According to PBE0-D3(BJ)//ωB97X-D3(BJ), the reactant-complex minimum on the gas-phase potential energy surface for the oxidative addition RhCl₃ + SiH₄ → RhH(SiH₃)Cl₃ (multiplicity: singlet) (remark: not checked against measurements; a ground state's spin is unsure) has a relative enthalpy ΔH at 298 K (isolated reactants taken as zero) of -56.9 kJ mol⁻¹.
At the PBE0-D3(BJ)//ωB97X-D3(BJ) level, the post-reactive complex in the gas-phase abstraction reaction of IrCl₃ with SiH₃ to give IrCl₂ and SiH₃Cl (quartet PES) (remark: not checked against measurements; strong spin-orbit coupling is left out) shows a relative enthalpy ΔH at 298 K (isolated reactants taken as zero) of -217.8 kJ mol⁻¹.
At the ωB97M-V//ωB97X-D3(BJ) level, the reactant complex of the gas-phase ligand exchange Ir(EtCp)(chd) + AlCl3 → Ir(chd)Cl + Al(EtCp)Cl2 (singlet; chd: 1,3-cyclohexadiene) (remark: not checked against measurements) shows a relative enthalpy ΔH at 298 K (isolated reactants taken as zero) of -70.3 kJ mol⁻¹.
At the r²SCAN-D4//ωB97X-D3(BJ) level, an intermediate of the gas-phase ligand exchange Ni(tmeda)Cl2 + AlH3 → NiH(tmeda)Cl + AlH2Cl (triplet, with both the old and the new bonds; tmeda: tetramethylethylenediamine) (remark: not checked against measurements) shows a relative enthalpy ΔH at 298 K (isolated reactants taken as zero) of -147.9 kJ mol⁻¹.
At the PW6B95-D3(BJ)//ωB97X-D3(BJ) level, the reactant complex of the gas-phase ligand exchange Al(CH3CH(CH3)O)(CH3)2 + AlH3 → AlH(CH3)2 + AlH2(CH3CH(CH3)O) (multiplicity: singlet) (remark: not checked against measurements) shows a relative enthalpy ΔH at 298 K (isolated reactants taken as zero) of -112.5 kJ mol⁻¹.
According to PBE0-D3(BJ)//ωB97X-D3(BJ), the product complex of the gas-phase ligand exchange IrF6 + AlH3 → IrHF5 + AlH2F (quartet) (remark: not checked against measurements; a structure keeps a stray imaginary mode; strong spin-orbit coupling is left out) has a relative enthalpy ΔH at 298 K (isolated reactants taken as zero) of -469.9 kJ mol⁻¹.
According to ωB97M-V//ωB97X-D3(BJ), the reactant-side complex on the gas-phase pathway from WF₆ + Si(NH₂)(OSiH₃)₃ to W(NHSi(OSiH₃)₃)F₅ + HF (singlet; second reactant: a molecular model of an amino group on oxide; surface modeled: silicon oxynitride) (remark: not checked against measurements) has a relative enthalpy ΔH at 298 K (isolated reactants taken as zero) of -36.4 kJ mol⁻¹.
According to PBE0-D3(BJ)//ωB97X-D3(BJ), an intermediate minimum on the potential energy surface for the gas-phase ligand exchange YCl₃ + Al(CH₃)₃ → Y(CH₃)Cl₂ + Al(CH₃)₂Cl (singlet state, old and new bonds both present) (remark: not checked against measurements) has a relative enthalpy ΔH at 298 K (isolated reactants taken as zero) of -141.5 kJ mol⁻¹.
According to ωB97M-V//ωB97X-D3(BJ), the reactant complex of the gas-phase reaction Mo(MeCp)(CO)(NO) + Si(OH)2(OSiH3)2 → MoH(OSi(OH)(OSiH3)2)(MeCp)(CO)(NO) (singlet; second reactant: a molecular model of a geminal silanol; surface modeled: silica) (remark: not checked against measurements) has a relative enthalpy ΔH at 298 K (isolated reactants taken as zero) of -160.6 kJ mol⁻¹.
According to PW6B95-D3(BJ)//ωB97X-D3(BJ), the pre-reactive complex for gas-phase ligand exchange between MoOF₄ and Al(CH₃)₃ to form MoO(CH₃)F₃ and Al(CH₃)₂F (multiplicity: singlet) (remark: not checked against measurements) has a relative enthalpy ΔH at 298 K (isolated reactants taken as zero) of -26.8 kJ mol⁻¹.
According to ωB97M-V//ωB97X-D3(BJ), the reactant complex of the gas-phase abstraction Ni(dmap)2 + OH → Ni(CH3N(CH3)CHCH(CH3)O)(dmap) + H2O (doublet; dmap: 1-dimethylamino-2-propoxide) (remark: not checked against measurements) has a relative enthalpy ΔH at 298 K (isolated reactants taken as zero) of -136.8 kJ mol⁻¹.
According to ωB97M-V//ωB97X-D3(BJ), the reactant complex of the gas-phase abstraction Ru(EtCp)2 + OH → Ru(cyclo[C(CH2CH2)CHCHCHCH])(EtCp) + H2O (2S+1 = 2) (remark: not checked against measurements) has a relative enthalpy ΔH at 298 K (isolated reactants taken as zero) of -30.1 kJ mol⁻¹.
According to r²SCAN-D4//ωB97X-D3(BJ), the pre-reaction complex of the gas-phase reaction HfI₄ + SiH(OSiH₃)₃ → HfHI₃ + SiI(OSiH₃)₃ (singlet; second reactant: a molecular model of a hydride; surface modeled: silica) (remark: not checked against measurements) has a relative enthalpy ΔH at 298 K (isolated reactants taken as zero) of -20.5 kJ mol⁻¹.
At the ωB97M-V//ωB97X-D3(BJ) level, the product complex of the gas-phase silylation IrCp(CO)2 + SiH4 → Ir(SiH3)(CO)2 + CpH (multiplicity: singlet) (remark: not checked against measurements) shows a relative enthalpy ΔH at 298 K (isolated reactants taken as zero) of -30.2 kJ mol⁻¹.
At the PW6B95-D3(BJ)//ωB97X-D3(BJ) level, the pre-reaction complex of the gas-phase reaction HfI₄ + SiF(OSiH₃)₃ → HfFI₃ + SiI(OSiH₃)₃ (singlet; second reactant: a molecular model of a fluoride; surface modeled: silica) (remark: not checked against measurements) shows a relative enthalpy ΔH at 298 K (isolated reactants taken as zero) of -54.4 kJ mol⁻¹.
At the PW6B95-D3(BJ)//ωB97X-D3(BJ) level, the MoO₂(CH₃)Cl···Al(CH₃)₂Cl product complex formed by gas-phase ligand exchange between MoO₂Cl₂ and Al(CH₃)₃ (multiplicity: singlet) (remark: not checked against measurements) shows a relative enthalpy ΔH at 298 K (isolated reactants taken as zero) of -150.4 kJ mol⁻¹.
At the ωB97M-V//ωB97X-D3(BJ) level, a reaction intermediate of CuCl + SiH₄ → CuH(SiH₃)Cl (oxidative addition, gas phase) (singlet state, old and new bonds both present) (remark: not checked against measurements) shows a relative enthalpy ΔH at 298 K (isolated reactants taken as zero) of -85.1 kJ mol⁻¹.
According to r²SCAN-D4//ωB97X-D3(BJ), an intermediate of the gas-phase ligand exchange In(CH3)3 + AlI3 → In(CH3)2I + Al(CH3)I2 (singlet, with both the old and the new bonds, off the path) (remark: not checked against measurements) has a relative enthalpy ΔH at 298 K (isolated reactants taken as zero) of -121.1 kJ mol⁻¹.
At the ωB97M-V//ωB97X-D3(BJ) level, an intermediate of the gas-phase ligand exchange CuI + BH3 → CuH + BH2I (singlet, with both the old and the new bonds, off the path) (remark: not checked against measurements) shows a relative enthalpy ΔH at 298 K (isolated reactants taken as zero) of -85.7 kJ mol⁻¹.
At the r²SCAN-D4//ωB97X-D3(BJ) level, the reactant complex of the gas-phase ligand exchange TaBr5 + AlH(CH3)2 → TaHBr4 + Al(CH3)2Br (singlet) (remark: not checked against measurements) shows a relative enthalpy ΔH at 298 K (isolated reactants taken as zero) of -63.4 kJ mol⁻¹.
At the PBE0-D3(BJ)//ωB97X-D3(BJ) level, the post-reactive complex for SnCl₂ + SiH₄ → Sn(SiH₃)Cl + HCl (silylation, gas phase) (multiplicity: singlet) (remark: not checked against measurements) shows a relative enthalpy ΔH at 298 K (isolated reactants taken as zero) of 94.0 kJ mol⁻¹.
According to ωB97M-V//ωB97X-D3(BJ), the reactant complex of the gas-phase reaction Al(CH3CH(CH3)O)(CH3)2 + HOSiH2OSiH2OH → Al(OSiH2OSiH2OH)(CH3)2 + CH3CH(CH3)OH (singlet; second reactant: a molecular model of a pair of neighbouring silanols; surface modeled: silica) (remark: not checked against measurements) has a relative enthalpy ΔH at 298 K (isolated reactants taken as zero) of -113.7 kJ mol⁻¹.
At the PW6B95-D3(BJ)//ωB97X-D3(BJ) level, the reactant complex of the gas-phase ligand exchange Ni(tmeda)Cl2 + AlH(CH3)2 → NiH(tmeda)Cl + Al(CH3)2Cl (triplet; tmeda: tetramethylethylenediamine) (remark: not checked against measurements) shows a relative enthalpy ΔH at 298 K (isolated reactants taken as zero) of -90.5 kJ mol⁻¹.
According to PBE0-D3(BJ)//ωB97X-D3(BJ), the reactant complex of the gas-phase protolysis MoO2Cl2 + (CH3)3CNH2 → MoO2((CH3)3CNH)Cl + HCl (multiplicity: singlet) (remark: not checked against measurements) has a relative enthalpy ΔH at 298 K (isolated reactants taken as zero) of -83.6 kJ mol⁻¹.